(11-20) Pt7Ni2 surface (space group P-31m), 4.7 Å thick film / hybrid DFT (HSE06) / net magnetization 0.4 μB per atom
(001) Y3Pt2Ga4 surface (space group C2/m), 15.4 Å thick film / mTASK / E_vac − E_F 3.5 eV